Simulation summary

Calculations on monoclinic AgVF6 (space group No. 12) with a learned potential, harmonic, on a structure that the potential relaxed and DFT didn't yield a lowest zone-center optical phonon frequency (MLIP, imaginary shown as negative) of -21 cm⁻¹, a highest zone-centre mode wavenumber from an ML force field neglecting LO/TO splitting of 680 cm⁻¹, a lowest phonon frequency at cell-doubling wavevectors from a machine-learning potential (negative if imaginary) of -19 cm⁻¹, a MLIP minimum phonon frequency ω_min (negative if imaginary, otherwise 0) of -26 cm⁻¹ and an upper limit of the phonon spectrum predicted by an ML potential of 781 cm⁻¹.
Calculations on BaHf(BO3)2 (space group R-3) with a learned potential, harmonic, on a structure that the potential relaxed and DFT didn't yield a lowest zone-center optical phonon frequency (MLIP, imaginary shown as negative) of 76 cm⁻¹, a highest zone-centre mode wavenumber from an ML force field neglecting LO/TO splitting of 1273 cm⁻¹, a lowest phonon frequency at cell-doubling wavevectors from a machine-learning potential (negative if imaginary) of 15 cm⁻¹, a MLIP minimum phonon frequency ω_min (negative if imaginary, otherwise 0) of 0 cm⁻¹, an upper limit of the phonon spectrum predicted by an ML potential of 1447 cm⁻¹ and an average phonon frequency from a machine-learning interatomic potential of 503 cm⁻¹.
Calculations on Co15Ni2Sn (space group Cmcm) with a learned potential, harmonic, on a structure that the potential relaxed and DFT didn't yield a lowest zone-center optical phonon frequency (MLIP, imaginary shown as negative) of 22 cm⁻¹, a highest zone-centre mode wavenumber from an ML force field neglecting LO/TO splitting of 274 cm⁻¹, a lowest phonon frequency at cell-doubling wavevectors from a machine-learning potential (negative if imaginary) of 7 cm⁻¹, a MLIP minimum phonon frequency ω_min (negative if imaginary, otherwise 0) of 0 cm⁻¹, an upper limit of the phonon spectrum predicted by an ML potential of 297 cm⁻¹ and an average phonon frequency from a machine-learning interatomic potential of 188 cm⁻¹.
Calculations on rhombohedral BaPb7Zr7TcO24 (space group No. 146) with a learned potential, harmonic, on a structure that the potential relaxed and DFT didn't yield a lowest zone-center optical phonon frequency (MLIP, imaginary shown as negative) of -33 cm⁻¹, a highest zone-centre mode wavenumber from an ML force field neglecting LO/TO splitting of 803 cm⁻¹, a lowest phonon frequency at cell-doubling wavevectors from a machine-learning potential (negative if imaginary) of -27 cm⁻¹, a MLIP minimum phonon frequency ω_min (negative if imaginary, otherwise 0) of -33 cm⁻¹ and an upper limit of the phonon spectrum predicted by an ML potential of 803 cm⁻¹.
With a learned potential, harmonic, on a structure that the potential relaxed and DFT didn't, we obtain for orthorhombic Ba2PtO3 (space group No. 71) a lowest zone-center optical phonon frequency (MLIP, imaginary shown as negative) of -87 cm⁻¹, a highest zone-centre mode wavenumber from an ML force field neglecting LO/TO splitting of 590 cm⁻¹, a lowest phonon frequency at cell-doubling wavevectors from a machine-learning potential (negative if imaginary) of -82 cm⁻¹, a MLIP minimum phonon frequency ω_min (negative if imaginary, otherwise 0) of -87 cm⁻¹ and an upper limit of the phonon spectrum predicted by an ML potential of 788 cm⁻¹.
With a learned potential, harmonic, on a structure that the potential relaxed and DFT didn't, we obtain for monoclinic Sr7Mg5Cd12As16 (space group No. 8) (element: Mg) a lowest zone-center optical phonon frequency (MLIP, imaginary shown as negative) of 20 cm⁻¹, a highest zone-centre mode wavenumber from an ML force field neglecting LO/TO splitting of 279 cm⁻¹, a lowest phonon frequency at cell-doubling wavevectors from a machine-learning potential (negative if imaginary) of 20 cm⁻¹, a MLIP minimum phonon frequency ω_min (negative if imaginary, otherwise 0) of 0 cm⁻¹, an upper limit of the phonon spectrum predicted by an ML potential of 284 cm⁻¹ and an average phonon frequency from a machine-learning interatomic potential of 135 cm⁻¹.
With a learned potential, harmonic, on a structure that the potential relaxed and DFT didn't, we obtain for tetragonal BaSrInO3Cl (space group No. 129) a lowest zone-center optical phonon frequency (MLIP, imaginary shown as negative) of 47 cm⁻¹, a highest zone-centre mode wavenumber from an ML force field neglecting LO/TO splitting of 608 cm⁻¹, a lowest phonon frequency at cell-doubling wavevectors from a machine-learning potential (negative if imaginary) of 24 cm⁻¹, a MLIP minimum phonon frequency ω_min (negative if imaginary, otherwise 0) of 0 cm⁻¹, an upper limit of the phonon spectrum predicted by an ML potential of 702 cm⁻¹ and an average phonon frequency from a machine-learning interatomic potential of 235 cm⁻¹.
Calculations on cubic Hf26Fe (space group No. 197) with a learned potential, harmonic, on a structure that the potential relaxed and DFT didn't yield a lowest zone-center optical phonon frequency (MLIP, imaginary shown as negative) of 16 cm⁻¹, a highest zone-centre mode wavenumber from an ML force field neglecting LO/TO splitting of 200 cm⁻¹, a lowest phonon frequency at cell-doubling wavevectors from a machine-learning potential (negative if imaginary) of -5 cm⁻¹, a MLIP minimum phonon frequency ω_min (negative if imaginary, otherwise 0) of -9 cm⁻¹ and an upper limit of the phonon spectrum predicted by an ML potential of 200 cm⁻¹.
With a learned potential, harmonic, on a structure that the potential relaxed and DFT didn't, we obtain for tetragonal Ca7PtTa16O48 (space group No. 139) a lowest zone-center optical phonon frequency (MLIP, imaginary shown as negative) of -92 cm⁻¹, a highest zone-centre mode wavenumber from an ML force field neglecting LO/TO splitting of 965 cm⁻¹, a lowest phonon frequency at cell-doubling wavevectors from a machine-learning potential (negative if imaginary) of -84 cm⁻¹, a MLIP minimum phonon frequency ω_min (negative if imaginary, otherwise 0) of -92 cm⁻¹ and an upper limit of the phonon spectrum predicted by an ML potential of 965 cm⁻¹.
Calculations on trigonal Sr7Mg4Cd13As16 (space group No. 164) (element: Cd) with a learned potential, harmonic, on a structure that the potential relaxed and DFT didn't yield a lowest zone-center optical phonon frequency (MLIP, imaginary shown as negative) of 4 cm⁻¹, a highest zone-centre mode wavenumber from an ML force field neglecting LO/TO splitting of 268 cm⁻¹, a lowest phonon frequency at cell-doubling wavevectors from a machine-learning potential (negative if imaginary) of 7 cm⁻¹, a MLIP minimum phonon frequency ω_min (negative if imaginary, otherwise 0) of 0 cm⁻¹, an upper limit of the phonon spectrum predicted by an ML potential of 271 cm⁻¹ and an average phonon frequency from a machine-learning interatomic potential of 133 cm⁻¹.
Calculations on tetragonal Ag10Tc(PO4)4F (space group No. 82) with a learned potential, harmonic, on a structure that the potential relaxed and DFT didn't yield a lowest zone-center optical phonon frequency (MLIP, imaginary shown as negative) of -52 cm⁻¹, a highest zone-centre mode wavenumber from an ML force field neglecting LO/TO splitting of 1079 cm⁻¹, a lowest phonon frequency at cell-doubling wavevectors from a machine-learning potential (negative if imaginary) of -56 cm⁻¹, a MLIP minimum phonon frequency ω_min (negative if imaginary, otherwise 0) of -56 cm⁻¹ and an upper limit of the phonon spectrum predicted by an ML potential of 1111 cm⁻¹.
Calculations on V2W (space group Fmmm) with a learned potential, harmonic, on a structure that the potential relaxed and DFT didn't yield a lowest zone-center optical phonon frequency (MLIP, imaginary shown as negative) of 148 cm⁻¹, a highest zone-centre mode wavenumber from an ML force field neglecting LO/TO splitting of 266 cm⁻¹, a lowest phonon frequency at cell-doubling wavevectors from a machine-learning potential (negative if imaginary) of 56 cm⁻¹, a MLIP minimum phonon frequency ω_min (negative if imaginary, otherwise 0) of 0 cm⁻¹, an upper limit of the phonon spectrum predicted by an ML potential of 299 cm⁻¹ and an average phonon frequency from a machine-learning interatomic potential of 198 cm⁻¹.
Calculations on monoclinic Sr5Mg8Hg4PbAs12 (space group No. 12) (element: Pb) with a learned potential, harmonic, on a structure that the potential relaxed and DFT didn't yield a lowest zone-center optical phonon frequency (MLIP, imaginary shown as negative) of 25 cm⁻¹, a highest zone-centre mode wavenumber from an ML force field neglecting LO/TO splitting of 292 cm⁻¹, a lowest phonon frequency at cell-doubling wavevectors from a machine-learning potential (negative if imaginary) of 20 cm⁻¹, a MLIP minimum phonon frequency ω_min (negative if imaginary, otherwise 0) of 0 cm⁻¹, an upper limit of the phonon spectrum predicted by an ML potential of 303 cm⁻¹ and an average phonon frequency from a machine-learning interatomic potential of 150 cm⁻¹.
Calculations on trigonal Ba23HgSb8(BO3)8 (space group No. 156) with a learned potential, harmonic, on a structure that the potential relaxed and DFT didn't yield a lowest zone-center optical phonon frequency (MLIP, imaginary shown as negative) of 42 cm⁻¹, a highest zone-centre mode wavenumber from an ML force field neglecting LO/TO splitting of 1289 cm⁻¹, a lowest phonon frequency at cell-doubling wavevectors from a machine-learning potential (negative if imaginary) of 23 cm⁻¹, a MLIP minimum phonon frequency ω_min (negative if imaginary, otherwise 0) of 0 cm⁻¹, an upper limit of the phonon spectrum predicted by an ML potential of 1290 cm⁻¹ and an average phonon frequency from a machine-learning interatomic potential of 317 cm⁻¹.
Calculations on W9TeO30 (space group Pmma) with a learned potential, harmonic, on a structure that the potential relaxed and DFT didn't yield a lowest zone-center optical phonon frequency (MLIP, imaginary shown as negative) of -257 cm⁻¹, a highest zone-centre mode wavenumber from an ML force field neglecting LO/TO splitting of 1099 cm⁻¹, a lowest phonon frequency at cell-doubling wavevectors from a machine-learning potential (negative if imaginary) of -257 cm⁻¹, a MLIP minimum phonon frequency ω_min (negative if imaginary, otherwise 0) of -257 cm⁻¹ and an upper limit of the phonon spectrum predicted by an ML potential of 1100 cm⁻¹.
With a learned potential, harmonic, on a structure that the potential relaxed and DFT didn't, we obtain for monoclinic Li47TcO23N (space group No. 6) a lowest zone-center optical phonon frequency (MLIP, imaginary shown as negative) of 37 cm⁻¹, a highest zone-centre mode wavenumber from an ML force field neglecting LO/TO splitting of 744 cm⁻¹, a lowest phonon frequency at cell-doubling wavevectors from a machine-learning potential (negative if imaginary) of -43 cm⁻¹, a MLIP minimum phonon frequency ω_min (negative if imaginary, otherwise 0) of -43 cm⁻¹ and an upper limit of the phonon spectrum predicted by an ML potential of 752 cm⁻¹.